Simulation summary

MnP-type PtGe (101)
functional: r2SCAN meta-GGA
surface energy σ: 1.2 J/m2

MoLiRb₂Cl₆ (111) (Fm3̄m, #225)
functional: r²SCAN+U+rVV10
surface energy σ: 0.3 J/m2

Al₂CTe (101) (I4̄2d, #122), another cut
functional: r2SCAN meta-GGA
remark: may be polar
surface energy σ: 1.2 J/m2

Pt7Ga (Fm-3m), (110) surface
functional: r2SCAN meta-GGA
surface energy σ: 1.8 J/m2